First-principles data

NiCu₂Al (space group I4/mmm, no. 139), (100) surface plane, thickness t = 7.0 Å; vdW-DF2; average DOS within approximately ±0.2 eV of the Fermi level: 0.440 states/eV per atom
Ca₃Pt₄Zn₇ (space group P1̄, no. 2), Al(Zn) defect (next to 3 Pt and 5 Zn), 1 out of 14; GGA-PBEsol; average DOS within approximately ±0.4 eV of the Fermi level: 0.391 states/eV per atom
Sc₂Pt₅Zn (space group Pbam, no. 55); OFR2 (remark: doubtful: it includes the strain energy of another functional's geometry); E_form: -1.08 eV atom⁻¹
RuNi₃Al₄ (space group P4/mmm, no. 123), (110) surface plane, thickness t = 8.3 Å; r2SCAN meta-GGA; average DOS within approximately ±0.2 eV of the Fermi level: 0.457 states/eV per atom
AuCuSi (space group F4̄3m, no. 216), (110) surface plane, thickness t = 10.1 Å; GGA-PBEsol (remark: doubtful); average DOS within approximately ±0.2 eV of the Fermi level: 0.397 states/eV per atom
Ba₂ZnSn (space group P2₁/m, no. 11), (010) surface plane, thickness t = 7.2 Å; r2SCAN+SOC (remark: doubtful: it includes the strain energy of another functional's geometry); surface energy: 0.56 J/m²
Nb₂CuAl₃ (space group R3̄m, no. 166); r2SCAN meta-GGA; a: 5.124 Å; lattice constant c: 11.91 Å; theoretical density: 6.076 g/cc; average nearest-neighbor distance: 2.616 Å; mean Cu–neighbor distance (6 nearest neighbors): 2.475 Å
Cd₄ZnS₄Te (space group Imm2, no. 44), Vac(S)⁰ defect (site 3 of 4), supercell size: 30 atoms, reference: pure elements; BEEF-vdW (remark: doubtful: it includes the strain energy of another functional's geometry); formation enthalpy: 2.39 eV
Ca₂Pd₂TeSeO₁₂ (space group C2, no. 5); EV93; electron effective mass: 2.83 m0
Mg6AuBi2 (space group P-62m); PET-OMat-S (machine-learned potential); lowest optical-branch frequency at the BZ center (negative for an imaginary mode): 41.74 cm-1
Tl₂InBiBr₆ (space group R3, no. 146), Hᵢ⁰ defect, 30-site supercell; WC; total spin moment per cell: 1 μB; largest on-site spin moment: 0.405 μB
LaInPo₂ (space group Amm2, no. 38), Tl(In) defect, 1 out of 6; GGA-PBEsol; substitution energy E_sub: 0.08 eV